First-principles data

ZrSnO4 in I41/a, No. 88 / MACE-MPA-0 (machine-learned potential) (remark: doubtful: the cell and its end members may not have kept one structure) / ΔH_mix relative to SnO2 (P42/nmc) and ZrO2 (P42/nmc): -16.03 meV atom⁻¹